Task: estimate the r²SCAN result for a free-standing (11-20) nanofilm (thickness 1.13 nm) of molybdenum phosphide (space group No. 187) (7 atomic planes, ordered array of 5.6 H adatoms per nm² on the upper surface) (remark: magnetic here, unlike the bulk, perhaps spuriously).
Answer: perpendicular offset Δz of H above the highest-lying atom of the film 0.75 Å and shortest H(ads)–Mo interatomic distance 1.96 Å